Simulation summary

Calculations on NbWSe2Te2 [P3m1] with revPBE (remark: doubtful) yield an electronic density of states near the Fermi level (within about 0.4 eV) of 0.456 states/eV per atom.

With BLYP, we obtain for titanium nitride [I4/mmm] an electronic density of states near the Fermi level (within about 0.4 eV) of 0.435 states/eV per atom.

With PBE+D3(BJ), we obtain for Mo-site Sb (Sb_{Mo}) (site 2 of 2) in ZrNbMo2S8 [P3m1] (1 of 6 replaced) an electronic density of states near the Fermi level (within about 0.4 eV) of 0.369 states/eV per atom.

With revTPSS, we obtain for SnPbSi4C5Ge [Pm] (remark: doubtful) an electronic density of states near the Fermi level (within about 0.4 eV) of 0.129 states/eV per atom.